First-principles data

We ran r²SCAN+rVV10 on the reaction CH3* + H* → CH4(g) (recombinative desorption) at two bonded surface atoms (Al-CH3 and Sb-H) on AlSb (110) surface, otherwise clean (surface cell area 1.61 nm²) and found that its Bader charge of the reacting Sb atom at the transition state is -1.11 e, its Bader charge of the reacting Al atom at the transition state is 1.94 e, its Bader charge of the reacting H atom at the transition state is -0.26 e and its Bader charge of the reacting C atom at the transition state is -0.59 e.